First-principles data

Experiment gives Si (Fd-3m) a work function of 4.8 eV (single crystal, (001) face, clean 2x1 reconstructed surface, doping below 1e18 cm-3, photoemission yield spectroscopy). DFT (PBEsol) gives a silicon-II(001) slab (8.6-Å-thick slab) a workfunction of 4.76 eV.

DFT (PBEsol) predicts that SiGe3N4O2 (P1, triclinic) has a heat of formation of -0.90 eV per atom.

DFT (PBE) predicts that VNbO5 (Pmn21, orthorhombic) has a wavenumber of the lowest-lying optical phonon at the Brillouin zone centre (negative if imaginary) of 40.32 cm^-1, an average electronic part of the relative permittivity of 5.385 and an orientationally averaged refractive index in the long-wavelength limit of 2.321.

DFT (PBE) predicts that ZrHfNiCo3Si4 (P2, monoclinic) (remark: doubtful: it includes the strain energy of another functional's geometry) has a ΔE_mix vs. Cmmm Co4HfZrSi4 and Cmmm Ni4HfZrSi4 of 8.981 meV atom⁻¹.